When trigonal SnZrS3Se (P3m1, no. 156) (+1.5% biaxial strain in the (0001) plane) is calculated with r²SCAN+D3(BJ), the out-of-plane strain normal to (0001) is -0.982 %.
We ran PET-OMat-S (machine-learned potential) on monoclinic NiCo3Sb3As5 (Pm, no. 6) (remark: without LO-TO splitting) and found that its top zone-centre optical mode is 294 1/cm.
When trigonal AlYN2 (P3m1, no. 156) is calculated with PBEsol, the density is 5.290 g cm⁻³, the average distance from each atom to its closest neighbor is 2.213 Å, the lattice parameter a is 3.185 Å, the lattice constant c is 15.42 Å and the average distance from the Al site to its 6 nearest neighbors is 2.154 Å.
We ran PBE on ReO3-type tungsten trioxide (+2% biaxial strain in the (110) plane) and found that its strain energy is 13.56 meV/atom and its mean biaxial stress (tension positive) is 7.996 GPa.
We ran PBE+U on orthorhombic Al3Gd2Ge4 (Cmce, no. 64) and found that its magnetization M is 0.00 μ_B/atom.
We ran PBE+D3(BJ) on monoclinic Ga6SeS5 (Cm, no. 8) (+1% biaxial strain in the (100) plane) and found that its distance from gallium to the furthest atom in its first coordination sphere is 2.468 Å and its out-of-plane strain normal to (100) is -0.832 %.
We ran PBE on aluminum nitride and found that its second-order elastic constant C33 is 355.4 GPa, its second-order elastic constant C44 is 112.2 GPa, its polycrystalline Poisson's ratio ν (Hill average) is 0.241, its empirical-model Hv is 18.34 GPa, its vL (polycrystal) is 10.55 km s⁻¹ and its speed of sound (shear waves, polycrystal) is 6.159 km s⁻¹. Measurements on it find a C33 of 395 GPa (wurtzite), a C44 of 118 GPa, a Poisson's ratio of 0.25 (hexagonal, ceramic), a Vickers hardness of 1225 kgf/mm² (approximate value), a longitudinal speed of sound of 11 km/s and a transverse speed of sound of 6333 m/s (wurtzite).
We ran PBE on Ga4Sb3Bi (P-43m) (+2.4% biaxial strain in the (001) plane, other dimensions held) and found that its average distance from each atom to its closest neighbor is 2.753 Å, its shortest Ga nearest-neighbour distance is 2.746 Å and its distance from gallium to the furthest atom in its first coordination sphere is 2.800 Å.
When rhombohedral FeBi2LaO6 (R3, no. 146) (at 20 GPa) is calculated with LAK, the largest atomic spin magnetic moment is 4.087 μ_B.
We ran r2SCAN on rhombohedral Cr2S3 (R-3) and found that its largest atomic spin magnetic moment is 2.650 μ_B. As measured, it has an ordered moment of 1.72 μB (β, for Cr, 4.2 K, Cr I site).
When tetragonal VW2Ti2N5 (I4mm, no. 107) is calculated with LAK (remark: doubtful: it includes the strain energy of another functional's geometry), the ΔEf is -0.83 eV atom⁻¹.
When NaLaZr2O6 (I-42m) (+3% biaxial strain in the (001) plane, other dimensions held) is calculated with PBE (remark: doubtful), the me* is 2.48 m₀.